Computed values

| Formula | Symmetry | Functional | Magnetic moment [μB per atom] |
|---|---|---|---|
| FePd2Au3 | P-1 | r2SCAN | 0.00 |
| Y3InS | Cmcm, no. 63 | r²SCAN+rVV10 | 0.00 |
| NaMn3I8 | R-3m, no. 166 | r²SCAN+U+rVV10 | 1.17 |
| WFeCo | Imma, no. 74 | r2SCAN | 1.34 |
| Y5Ga6 | Cmmm, no. 65 | r2SCAN | 0.11 |
| Pb2CoNpO8 | Cmmm | r2SCAN | 0.00 |
| SrMn2Al9 | P6/mmm, no. 191 | r2SCAN | 0.30 |
| MoCoGe | Pnma, no. 62 | r2SCAN | 0.34 |
| Fe2TeS3 | Pm | r2SCAN | 0.03 |
| K2PuO4 | I4/mmm | r2SCAN | 0.00 |
| MnFeI4 | P-42c | r²SCAN+U+rVV10 | 0.17 |
| KCaMnBr5 | C2/c, no. 15 | r²SCAN+U+rVV10 | 0.00 |
| Fe3Ni3Ga2 | Pmmm | r2SCAN | 0.00 |
| LaCeBr6 | Amm2 | r²SCAN+rVV10 | 0.00 |
| Na2Ca3PaTe6 | C2/m, no. 12 | r²SCAN+rVV10 | 0.00 |
| Na2TiV2S6 | C2/m, no. 12 | r2SCAN | 0.36 |
| V2MoTe6 | C2/m, no. 12 | r²SCAN+rVV10 | 0.00 |
| La5Co2Cu5 | C2/m, no. 12 | r2SCAN | 0.00 |
| FrAmTe2 | R-3m, no. 166 | r²SCAN+rVV10 | 1.50 |
| La2Cr2C3 | C2/m | r2SCAN | 0.00 |
| Sc2Co5GeB2 | P4/mbm, no. 127 | r2SCAN | 0.11 |
| MgW4O12 | P1, no. 1 | r²SCAN+U | 0.03 |
| V5Mo | Cmmm, no. 65 | r2SCAN | 0.00 |
| ZnAlMoO4 | Cmcm, no. 63 | r²SCAN+U | 0.00 |